DFT results

HSE06 hybrid DFT run on C interstitial near the interface of SiO2 on both c-plane faces of 4H-SiC (model no. 3), 1.9 Å deep on the 4H-SiC side of interface 1, Si-face 4H-SiC(0001)/SiO2, 1 C + 2 Si bonds at q = +2, 4 Si bonds at q = -2 (remark: one site in one model; its depth differs with its charge; this method missed its lab check) finished: isotropic C-13 hyperfine coupling of the atom with the most spin at charge state +1 = 43.1 MHz